At the transition-state theory on RPBE level, the isolated Zr adatom on Ni(111) at an A step (square microfacet) (remark: the same calculation in r2SCAN+rVV10 missed its lab check on barriers) shows a hop-over (roll-over) step-descent rate per path at 25 °C of 0.0020 s⁻¹, a hop-over (roll-over) step-descent rate per path at 100 °C of 1.8 s⁻¹, a hop-over (roll-over) step-descent rate per path at 250 °C of 4200 s⁻¹ and a hop-over (roll-over) step-descent rate per path at 400 °C of 310000 s⁻¹.
According to transition-state theory on r2SCAN+rVV10, a Pt monomer at a close-packed step on Au(100) (remark: this method missed its lab check on barriers; the search for paths was incomplete; the adatom is metastable, as it's lower once it enters or rearranges the surface; a saddle lies slightly off the traced path) has a hop-over (roll-over) step-descent rate per path at 25 °C of 3.3e-14 s⁻¹, a hop-over (roll-over) step-descent rate per path at 100 °C of 5.2e-09 s⁻¹, a hop-over (roll-over) step-descent rate per path at 250 °C of 0.0044 s⁻¹ and a hop-over (roll-over) step-descent rate per path at 400 °C of 8.5 s⁻¹.
At the transition-state theory on PBEsol with r2SCAN+rVV10's prefactor level, a Hf monomer at a close-packed step on Mo(110) (remark: the same calculation in r2SCAN+rVV10 missed its lab check on barriers) shows a hop-over (roll-over) step-descent rate per path at 25 °C of 2.8e-13 s⁻¹, a hop-over (roll-over) step-descent rate per path at 100 °C of 2.7e-08 s⁻¹, a hop-over (roll-over) step-descent rate per path at 250 °C of 0.013 s⁻¹ and a hop-over (roll-over) step-descent rate per path at 400 °C of 19 s⁻¹.
At the transition-state theory on PBEsol with r2SCAN+rVV10's prefactor level, the isolated Mg adatom on Os(0001) at an A step (square microfacet) (remark: the same calculation in r2SCAN+rVV10 missed its lab check on barriers; only a scale, as the barrier is under 3 kT) shows a hop-over (roll-over) step-descent rate per path at 400 °C of 2.1e+11 s⁻¹.
According to transition-state theory on PBEsol, a single Ta adatom at an A step (with a square microfacet) of Rh(111) (remark: the same calculation in r2SCAN+rVV10 missed its lab check on barriers; the adatom is metastable, as it's lower once it enters or rearranges the surface) has a hop-over (roll-over) step-descent rate per path at 25 °C of 9e-11 s⁻¹, a hop-over (roll-over) step-descent rate per path at 100 °C of 2.8e-06 s⁻¹, a hop-over (roll-over) step-descent rate per path at 250 °C of 0.38 s⁻¹ and a hop-over (roll-over) step-descent rate per path at 400 °C of 260 s⁻¹.
According to transition-state theory on PBEsol, a single Pd adatom at a step running parallel to the close-packed rows of Pd(100) (remark: the same calculation in r2SCAN+rVV10 missed its lab check on barriers) has a hop-over (roll-over) step-descent rate per path at 25 °C of 3.2e-07 s⁻¹, a hop-over (roll-over) step-descent rate per path at 100 °C of 0.0021 s⁻¹, a hop-over (roll-over) step-descent rate per path at 250 °C of 46 s⁻¹ and a hop-over (roll-over) step-descent rate per path at 400 °C of 12000 s⁻¹.
According to transition-state theory on r2SCAN+rVV10 with PBEsol's prefactor, a single Cu adatom at an A step (with a square microfacet) of Ti(0001) (remark: this method missed its lab check on barriers) has a hop-over (roll-over) step-descent rate per path at 25 °C of 0.50 s⁻¹, a hop-over (roll-over) step-descent rate per path at 100 °C of 170 s⁻¹, a hop-over (roll-over) step-descent rate per path at 250 °C of 130000 s⁻¹ and a hop-over (roll-over) step-descent rate per path at 400 °C of 5.2e+06 s⁻¹.
At the transition-state theory on RPBE with r2SCAN+rVV10's prefactor level, Al/Al(111), single adatom at an A-type step with alternating Al and Bi edge atoms (remark: the same calculation in r2SCAN+rVV10 missed its lab check on barriers; the adatom is metastable, as it's lower once it enters or rearranges the surface; the added element's arrangement is assumed) shows a hop-over (roll-over) step-descent rate per path at 25 °C of 79000 s⁻¹, a hop-over (roll-over) step-descent rate per path at 100 °C of 3.4e+06 s⁻¹, a hop-over (roll-over) step-descent rate per path at 250 °C of 2.5e+08 s⁻¹ and a hop-over (roll-over) step-descent rate per path at 400 °C of 2.6e+09 s⁻¹.